First-principles data

Compound	Space group	System	Theory	Remark	Result
WSi2	I4/mmm	Pd migration by the interstitial mechanism	DFT-r2SCAN	not checked against measurements	activation energy for migration within the (001) plane 3.31 eV; upper-bound activation energy for migration in three dimensions 3.86 eV
MoC	P-6m2	interstitial Ti (Ti_i) diffusion	HSE06 on r2SCAN geometries	not checked against measurements; a hybrid on so coarse a k-mesh is unreliable in a metal	activation energy for migration within the (001) plane 2.56 eV